Computed values

Sn$_2$SSe$_3$ (space group P-1), sheet, 2-layer slab; PET-OMat-S+D3(BJ) (machine-learned potential); cleavage energy E$_{cl}$: 0.4 J/m^2
BiSbSe$_3$ (space group Pmn2$_1$), sheet, 2-layer slab; r2SCAN+D3(BJ); cleavage energy E$_{cl}$: 0.4 J/m^2
KOsOBr$_4$ (space group C2/m), sheet, 1 monolayer; r2SCAN+rVV10; cleavage energy E$_{cl}$: 0.3 J/m^2
NbMoSe$_4$ (space group C2/m), sheet, 2-layer slab; r2SCAN+D3(BJ); cleavage energy E$_{cl}$: 0.5 J/m^2
NiTa$_2$F$_{12}$ (space group P-1), sheet, 1 monolayer; r2SCAN+rVV10; cleavage energy E$_{cl}$: 0.3 J/m^2
NiTeS (space group P3m1), sheet, 4-layer slab; DFT-LDA; cleavage energy E$_{cl}$: 0.7 J/m^2
PdSe6I2 (space group P-1), sheet, 4 layers; HSE06+D3; cleavage energy E$_{cl}$: 0.2 J/m^2
TiMo$_2$S$_3$Se$_3$ (space group Cm), sheet, 1 monolayer; rVV10; cleavage energy E$_{cl}$: 0.5 J/m^2
CaCdI$_4$ (space group C2/m), sheet, 1 monolayer; r2SCAN+D3(BJ); cleavage energy E$_{cl}$: 0.2 J/m^2
Pb2HgO2Cl2 (space group C2/m), sheet, 1 layer; rev-vdW-DF2; cleavage energy E$_{cl}$: 0.4 J/m^2
InSiS$_3$ (space group C2/m), sheet, 1 monolayer; rev-vdW-DF2; cleavage energy E$_{cl}$: 0.3 J/m^2
Sb$_2$Te$_3$ (space group P-3m1), sheet, 1 monolayer; rVV10; cleavage energy E$_{cl}$: 0.4 J/m^2